DFT results

| Crystal | Symmetry | Case | Theory | Remark | Result |
|---|---|---|---|---|---|
| reaction Cu(acac)2* → Cu(acac)* + acac* on Al-terminated θ-CuAl2(001) precovered with 5.5 C2H5 per nm² | - | 1.83 nm² cell, acac: acetylacetonate | optB88-vdW//rev-vdW-DF2 | the same calculation in rev-vdW-DF2 missed its lab check on clean surfaces' barriers; the surface itself rearranges; it may split as it lands; the layer rearranges into a higher form than its reference, and a lower one may exist; getting through the layer probably has a higher barrier; the top lies below the separated reactants or products | barrier height from the adsorbed reactant to the transition state -0.02 eV |
| wurtzite Al0.67Sc0.33N(0001) thin-film capacitor with its top and bottom Ir(110) electrodes shorted together | - | 8 cation planes thick, ordered alloy with zigzag chains of the rarer cation, fcc Ir strained to fit the film, abrupt single-domain model, at the interface that the polarization points away from | r2SCAN+rVV10 | not checked against measurements | Al(film)–Ir(electrode) contacts per unit interface area 12.1 per nm²; closest Al(film)···Ir(electrode) contact 2.78 Å; mean separation of film Al and electrode Ir atoms in contact across the interface 2.99 Å |
| α-cristobalite SiO2 (101) with silanol number α_OH = 4.9 nm⁻² (single silanols) | - | C atom (in a molecule with no bond to the surface; bonded to 3 H and O) of intact adsorbed MeOH, coverage 0.61 per nm² | HSE06 ΔSCF on r2SCAN+rVV10 geometries | its lab check passed, but had no case like this | E_B(C 1s) (adsorbate-free surface E_vac = 0, calibrated to one experimental line) 292.73 eV |
| niobium arsenide | I4_1md | freestanding 0.59-nm-thick (001)-oriented thin film, 4 atomic layers, unlike faces with the top one Nb-terminated, with 8.3 O atoms/nm² adsorbed in an ordered layer on the top face, 300 K, current along the less conductive in-plane <100> axis | DFT-r2SCAN | not checked against measurements | ballistic conductance normalised to width 2.75 G₀/nm; conductance per unit cross-section in the ballistic limit 0.362 ×10¹⁵ S/m²; ballistic conductance per area normalized to the bulk value 7.17; conductivity relative to bulk at the same constant relaxation time 6.05 |
| gas-phase reaction CoCp(CO) + C6H5OH → CoH(OC6H5)Cp(CO) | - | second reactant: a molecular model of a phenolic hydroxyl; surface modeled: an oxidised carbon mask, or a resist | ωB97X-D3(BJ) | - | ΔS_r(T = 298 K, P = 1 bar) -198.5 J/(mol K); ZPE contribution to the enthalpy of reaction 0.6 kJ/mol |
| hydroxyl-terminated α-Al2O3(0001) (15.3 μ-OH/nm²) | - | gain peak (mostly the antisymmetric C-H stretch of CH3 bonded to Si) in the infrared difference spectrum (after less before, reacting groups only, field normal to the surface, 20 cm-1 line width) of the step O-H* + SiMe3Cl → O-SiMe3* + HCl, 1.4 nm² cell | r2SCAN+rVV10 | such values missed their lab check in r2SCAN+rVV10; the product may have lower forms | wave number (harmonic) 3085 1/cm |
| Mo((CH3)3CNH2)N adsorbed on Mo/N-terminated β-Mo2N(001) | - | - | optB88-vdW//rev-vdW-DF2 | the same calculation in rev-vdW-DF2 missed its lab check | formation energy (reference phases: Mo(s), CH4(g), NH3(g), H2(g)) 1.88 eV |
| ScHCl2 → ScHCl + Cl (gas phase) | - | - | PBE0-D3(BJ)//ωB97X-D3(BJ) | not checked against measurements | D_0 5.16 eV |
| one Cu atom on defect-free freestanding single-layer 1H-WSe2 | - | where it lands, in a periodic sheet of 81 atoms | HSE06+rVV10 on r2SCAN+rVV10 geometries | - | HOMO level, with the atom-side vacuum level as zero -4.06 eV; LUMO energy referenced to vacuum at the atom-bearing face -3.51 eV |
| TaPd | P4/nmm | r2SCAN structure | LAK | - | Sharvin conductance per unit area through the (001) plane 0.391 ×10¹⁵ S/m²; Sharvin conductance per unit area through the (100) plane 0.680 ×10¹⁵ S/m²; Sharvin conductance per unit area through the (110) plane 0.649 ×10¹⁵ S/m²; Sharvin conductance per unit area through the (101) plane 0.620 ×10¹⁵ S/m²; Sharvin conductance per unit area through the (111) plane 0.629 ×10¹⁵ S/m² |
| interstitial O in amorphous In-Ga-Zn oxide (In:Ga:Zn = 3:1:1) | - | at a site where it rests at charge 0 as a peroxide ion, with O bonded to Zn at 1.96 Å, In at 2.22 Å, In at 2.26 Å, and O bonded to Ga at 2.03 Å, Zn at 2.05 Å, In at 2.59 Å | HSE06 (relaxed in HSE06) | a learned potential made the glass; not checked against measurements, and a related check on crystals missed; one site in one model | (0/2-) charge transition level above the VBM 1.43 eV |
| gas-phase ion-pair formation e⁻ + AlMe(NHtBu) → Al(NHtBu)⁺ + CH3⁻ + e⁻ | - | - | r2SCAN-D4//ωB97X-D3(BJ) | not checked against measurements | thermochemical reaction threshold ΔE(0 K) 9.44 eV |
| aluminum nitride | - | C incorporated on the N sublattice adjacent to a vacant N site (CN–VN), charge +2, atom: Al with 2 N at 1.83 Å and 1 C at 1.85 Å, 1.8 Å from the defect | HSE06 ΔSCF on r2SCAN geometries | such values missed their lab check, which had only other elements | change in aluminum 2p binding energy from its perfect-crystal value 0.75 eV |
| gaseous Sb(OH) | - | name: hydroxoantimony | ωB97M-V without VV10//ωB97X-D3(BJ) | - | μ 1.51 D |
| Cd grain-boundary diffusion in fcc Cu along the Σ5 (310)[001] symmetric tilt boundary | - | - | RPBE | the same calculation in r2SCAN missed its lab check | Arrhenius activation energy for diffusion along [1-30], including any point-defect formation term 1.49 eV |
| α-AlF3(01-12), six-coordinated site | - | ligand transfer F* + SiCl3(CH3) → Cl* + SiFCl2(CH3), which hands Cl to a top Al atom (originally bonded to 6 F), 1.92 nm² cell | RPBE//r2SCAN+rVV10 | r2SCAN+rVV10 missed its lab check on barriers; a higher saddle may lie on the way; the barrier may be largely the molecule's release from another site; the saddle may be that of another motion | activation energy from the adsorbed state 0.70 eV; transition-state energy relative to the separated reactants 0.94 eV; barrier for the reverse step, starting from the adsorbed products 1.10 eV; overall barrier including desorption (largest rise from any state to a later one) 0.94 eV |
| NH3* dissociation to NH2* + H* on Cl/Mo(110) with 8.9 Cl atoms/nm² | - | 1.12 nm² cell | r2SCAN+rVV10//rev-vdW-DF2 | the same calculation in rev-vdW-DF2 missed its lab check on clean surfaces' barriers; the barrier may be too high, as the path starts above the reactants' lowest state | E_a,app (from the gas-phase reactant) 0.78 eV; transition-state energy relative to that on the clean surface, both referenced to the gas phase 1.22 eV |
| bilayer WSe2 (0° twist, sliding from AbA BcB to AbA CaC) | - | at -2% biaxial strain, sites lettered from the bottom, anions in capitals | r2SCAN+rVV10 | not checked against measurements | shear domain wall energy γ_DW from the Frenkel-Kontorova model 0.937 eV/nm; tensile domain wall energy γ_DW from the Frenkel-Kontorova model 1.470 eV/nm; tensile DW width (FK model) 7.58 nm |
| Cu2O(100) with 5.6 bridging OH/nm² (model of native copper oxide) | - | reaction O-H* + Ru(EtCp)(NC4H4) → O-Ru(NC4H4)* + EtCpH (Ru(EtCp)(NC4H4) = (ethylcyclopentadienyl)(pyrrolyl)ruthenium), 1.43 nm² cell, gas at 10 Pa | transition-state theory on optB88-vdW//r2SCAN+rVV10 | r2SCAN+rVV10 missed its lab check on sticking probabilities; a lower path may exist; with estimated vibrations | log10 of the net turnover frequency in s⁻¹ at 150 °C, neglecting competing reactions -10.9; log10 of the net turnover frequency in s⁻¹ at 250 °C, neglecting competing reactions -9.0; log10 of the net turnover frequency in s⁻¹ at 350 °C, neglecting competing reactions -7.8; log10 of the net turnover frequency in s⁻¹ at 450 °C, neglecting competing reactions -6.8 |
| amorphous Ga-Zn oxide (Ga:Zn = 1:1) | - | Zn atom (bonded to 4 O at 1.93 to 2.03 Å), defect-free, quenched sample 1 | HSE06 on r2SCAN geometries | such values missed their lab check; a learned potential made the glass | C_Q (e²qQ/h) of ⁶⁷Zn -11.2 MHz |
| Hf-for-Zr substitution at the (010)-plane 180° ferroelectric domain wall in o-phase (Pca2_1) ZrO2 | - | with the tetragonal pattern reversed and the polar layers in register, which is locally Pbca, charge 0, defect at (0, 0, 0) of the non-polar parent's cell, one defect per 54 Å² of wall, wall moving with oxygen crossing the cation plane | r2SCAN+rVV10 | not checked against measurements | barrier to the wall stepping through the defect in the more favorable direction 0.702 eV; activation energy for the domain wall to step through the defect (harder direction) 0.709 eV; highest overall energy barrier for domain-wall motion past the defect in the easier direction 0.705 eV; overall energy barrier for the domain wall to pass the defect, harder direction 0.709 eV; DW migration barrier, defect-free, same wall area 0.656 eV |
| clean (2×1)-reconstructed Si0.75Ge0.25(001) under −1.0% epitaxial strain, matched to Si | - | reaction GeH4(g) → GeH3* + H* (dissociative adsorption; GeH3 goes to the Ge atom and H to the Si atom) at the two atoms of one dimer (bare Si and bare Ge), 2.36 nm² cell | transition-state theory on r2SCAN+rVV10 | this method missed its lab check on barriers; one random arrangement of the alloy; other bonds change too | log10[k(800 °C)/s⁻¹], starting from the adsorbed state 10.7; log10[k(1000 °C)/s⁻¹], starting from the adsorbed state 11.0 |
| polar orthorhombic (Pca21) Hf0.5Zr0.5O2 with Ba on 3.12% of the cation sites and compensating vacancies on 1.56% of the O sites | - | (001) film at -2% biaxial strain, one quasi-random Zr16Hf15BaO63 cell | r2SCAN+rVV10 | - | mean Bader charge on Ba atoms 1.52 e; mean Bader charge on Hf atoms 2.72 e; mean Bader charge on Zr atoms 2.68 e; mean Bader charge on O atoms -1.35 e |
| the reaction SiH4* + I* → SiH3* + HI* on Si-terminated TiSi(210) (axes b < c < a) | - | - | RPBE//rev-vdW-DF2 | not checked against measurements | reaction energy relative to isolated adsorbed species, without coadsorbate interactions 0.96 eV |
| Cl + Cs system (two neutral atoms in free space) | - | lowest electronic state found, relative to the separate atoms | scalar-relativistic ωB97M-V | not checked against measurements | interatomic potential energy U(r) at r = 1.2 Å 86.18 eV; interatomic potential energy U(r) at r = 1.3 Å 58.76 eV; interatomic potential energy U(r) at r = 1.4 Å 39.92 eV; interatomic potential energy U(r) at r = 1.5 Å 27.28 eV; interatomic potential energy U(r) at r = 1.6 Å 18.57 eV; interatomic potential energy U(r) at r = 1.8 Å 7.671 eV |
| bare NiSi(010), in the setting Pnma, whose b is the shortest axis | - | tricarbonyl(trimethylenemethane)ruthenium adsorbed on a full inhibitor layer of aniline (bound by aniline → C6H6N* + H*; 2.7 per nm²), less one molecule per cell,, 1.13 nm² cell | r2SCAN+rVV10 | not checked against measurements; the slab has a lower form | E_ads of the molecule (negative = bound) -0.86 eV |
| amorphous indium gallium zinc oxide with an atomic ratio of In:Ga:Zn = 3:1:2 | - | In atom (with a share of the trapped electrons; neighbours O at 2.11, 2.22, 2.23 and 2.41 Å; nearest metal In at 2.84 Å; 5.45 Å from the defect) at interstitial H (charge -1; as a hydroxyl; nearest metals Ga at 2.4 Å, In at 2.6 Å, Zn at 2.7 Å, In at 2.7 Å and In at 2.9 Å) | r2SCAN ΔSCF | not checked against measurements; a learned potential made the glass; metals trap two of the electrons, and in HSE06 such forms are almost never as stable as charge +1; includes a lasting rearrangement of the glass; without the cell's charged background, about 0.2 eV higher per unit of positive charge | In 3d chemical shift in binding energy, referenced to the average of all In sites in the defect-free film -0.06 eV |
| splitting of Ir(CH2CHCH2)2* into Ir(CH2CHCH2)* + CH2CHCH2* on the mixed aluminum/iridium-terminated IrAl(110) surface | - | - | harmonic transition-state theory on rev-vdW-DF2 | this method missed its lab check on barriers; no saddle, and the path may rise further | log10 of the reverse rate constant in s⁻¹ at 300 °C, per site at unit coverages 6.2 |
| 3C-SiC | F-43m | Sc on Si's site | DFT-r2SCAN | - | Q_Bader(Sc), q = -1 1.72 e |
| bilayer BN (0° twist, sliding from Ab Bc to Ab Ca) | - | at +2% biaxial strain, sites lettered from the bottom, anions in capitals | HSE06-D3(BJ) on r2SCAN+rVV10 geometries | not checked against measurements | change in the vacuum-to-vacuum electric potential difference, top minus bottom -242.0 mV; magnitude of ΔP_2D/2 on switching (out-of-plane dipole per unit area) 1.071 pC/m |
| gaseous Ru(NH2) | - | name: amidoruthenium | ωB97M-V without VV10//ωB97X-D3(BJ) | - | μ 1.60 D |
| the gas-phase reaction [GaH2(OiPr)]2 → 2 GaH2(OiPr) | - | - | PBE0-D3(BJ) | not checked against measurements | dissociation enthalpy at 298 K 188.5 kJ/mol; reaction entropy change at 298 K, 1 bar 211 J/(mol K) |